Task: estimate the r²SCAN result for the (O$_{P}$–O$_{P}$) defect complex in cubic gallium monophosphide (charge -2, C1 symmetry, local vibrational mode: the highest of 5, mainly a stretch of Ga-O) (remark: the cell may be too small).
Answer: harmonic vibrational frequency 608 cm-1, vibrational wavenumber in the harmonic approximation using a cell with 64 sites and a single k point 614 cm-1 and harmonic frequency with ¹⁸O replacing ¹⁶O at both O sites of the defect 577 cm-1

Task: estimate the rev-vdW-DF2 result for the band of the Si-O stretch of OH bonded to Si (mixed with the motion of the slab's own bonds; 3 modes per cell) at the reacting site after the step Mo(CO)6 → Mo(CO)5* + CO on α-cristobalite SiO$_2$(101) slab bearing 4.9 single silanols (≡Si-OH) per square nanometer of surface (1.6 nm² cell) (remark: such values missed their lab check in r2SCAN+rVV10; the product may have lower forms).
Answer: harmonic freq. (intensity-weighted avg.) 921 cm-1

Task: estimate the PBEsol at r2SCAN's lattice result for the (N$_{O}$–V$_{La}$) defect complex in hexagonal lanthanum sesquioxide (charge +4, at a 4-fold site of O, C1 symmetry, local vibrational mode: the highest of 6) (remark: its lab check passed, but had no case like this).
Answer: harmonic vibrational frequency 1439 cm-1

Task: estimate the rev-vdW-DF2 result for the band of the Ga-O stretch of OH bonded to Ga (mixed with the antisymmetric Ga-O stretch of OH bonded to two Ga; the 3rd highest in wavenumber of 3 such; 2 modes per cell) on hydroxyl-terminated beta-Ga$_2$O$_3$(010) with 5.8 terminal and 5.8 bridged OH per nm² (1.4 nm² cell) (remark: such values missed their lab check in r2SCAN+rVV10).
Answer: harmonic freq. (intensity-weighted avg.) 471 cm-1

Q: What does HSE06 at r2SCAN's lattice give for interstitial F in bixbyite In2O3 (Ia-3) (charge 0, C1 symmetry, local vibrational mode: the highest of 2, mostly of atoms other than the defect's F) (remark: its lab check passed, but had no case like this)?
A: The harmonic vibrational frequency is 670 cm-1.

Task: estimate the GGA-PBEsol result for the band of the O-H stretch of weakly hydrogen-bonded OH bonded to two Hf (the higher in wavenumber of 2 such; 2 modes per cell) at the reacting site before the step O-H* + O-HfCl3* → (O)2HfCl2* + HCl (earlier: HfCl4 binds at O-H and loses Cl as HCl) on a-HfO$_2$ (6.7 OH/nm²) (1.2 nm² cell) (remark: such values missed their lab check in r2SCAN+rVV10; one small patch, and a learned potential made the glass).
Answer: harmonic freq. (intensity-weighted avg.) 3622 cm-1

Task: estimate the rev-vdW-DF2 result for the band of the bend of CH bonded to two C (mixed with the skeletal bend at C bonded to two C and Si; the 8th highest in wavenumber of 9 such; one mode per cell) at the reacting site after the step N-H* + SiPh(OMe)3 → N-SiPh(OMe)2* + MeOH on β-Si$_3$N$_4$(0001) with 6.0 NH$_2$/nm² and 6.0 NH/nm² (1.5 nm² cell) (remark: such values missed their lab check in r2SCAN+rVV10; the product may have lower forms).
Answer: harmonic frequency 726 cm-1

Task: estimate the r2SCAN+rVV10 result for the band of the scissor of GeH2 bonded to Ge and Si (one mode per cell) at the reacting site after the step Ge2H6(g) → Ge2H5* + H* (at the two atoms of one dimer (bare Si and bare Si)) on otherwise H-terminated Si(001)-2×1 (2.4 nm² cell) (remark: the product may have lower forms).
Answer: harmonic frequency 858 cm-1 and harmonic vibrational frequency upon H-to-D isotopic substitution 611 cm-1

Q: What does r²SCAN give for the (Al$_{Ga}$–V$_{Ga}$) defect complex in hexagonal gallium mononitride (charge -2, C1 symmetry, local vibrational mode: the 4th highest of 5 found about its light atoms, in a phonon gap) (remark: its lab check passed, but had no case like this)?
A: The harmonic vibrational frequency is 397 cm-1.

Q: What does rev-vdW-DF2 give for the band of the skeletal bend at CH bonded to two C and three Mo (the 3rd highest in wavenumber of 5 such; one mode per cell) at the reacting site after the step Pt(MeCp)Me3 → Pt(MeCp)Me2* + Me* on bare Mo(110) (1.1 nm² cell) (remark: such values missed their lab check in r2SCAN+rVV10; other bonds also changed, which the equation doesn't show; the product may have lower forms)?
A: The harmonic frequency is 431 cm-1.

Q: What does RPBE at r2SCAN's lattice give for the (Hf$_{Al}$–H$_{i}$) defect complex in θ-aluminum(III) oxide (C2/m, no. 12) (charge -1, Cs symmetry, local vibrational mode: the 2nd highest of 3)?
A: The vibrational wavenumber in the harmonic approximation using a cell with 100 sites and a single k point is 1457 cm-1.

Q: What does rev-vdW-DF2 give for the band of the rock of CH3 bonded to C (the highest in wavenumber of 3 such; one mode per cell) at the reacting site after the step O-AlMe(OiPr)* + H2O → O-Al(OH)(OiPr)* + CH4 (earlier: AlMe2(OiPr) monomer binds at O-H and loses Me as CH4) on a-InGaZnO$_4$ (6.9 OH/nm²) (1.2 nm² cell) (remark: such values missed their lab check in r2SCAN+rVV10; one small patch, and a learned potential made the glass; the product may have lower forms)?
A: The harmonic frequency is 1162 cm-1.

Q: What does rev-vdW-DF2 give for the band of the umbrella of CH3 bonded to N (2 modes per cell) at the reacting site after the step SiMe3(NMe2) → SiMe3* + NMe2* on bare aluminum (111) substrate (1.1 nm² cell) (remark: such values missed their lab check in r2SCAN+rVV10; the product may have lower forms)?
A: The harmonic freq. (intensity-weighted avg.) is 1399 cm-1.

Task: estimate the HSE06 at r2SCAN's lattice result for Be on Si's site next to interstitial F in 4H-SiC (P63mc) (4H polytype, charge -1, C1 symmetry, local vibrational mode: the 3rd highest of 5, in a phonon gap) (remark: its lab check passed, but had no case like this).
Answer: harmonic vibrational frequency 723 cm-1

Task: estimate the GGA-PBEsol result for the band of the antisymmetric Al-N stretch of NH bonded to three Al (one mode per cell) at the reacting site before the step N-H* + MoO2Cl2 → N-MoO2Cl* + HCl on AlN(10$\bar{1}$0) fully covered with Al–NH$_2$ and N–H groups (one adsorbate per top-layer Al or N) (0.9 nm² cell) (remark: less sure, as it couples to atoms that were held).
Answer: harmonic frequency 655 cm-1

Task: estimate the PBEsol at r2SCAN's lattice result for the (B$_{Si}$–V$_{O}$) defect complex in zircon-type hafnium(IV) silicate (charge 0, Cs symmetry, local vibrational mode: the 2nd highest of 2) (remark: its lab check passed, but had no case like this; may lie within the host's longitudinal optical band).
Answer: harmonic vibrational frequency 1120 cm-1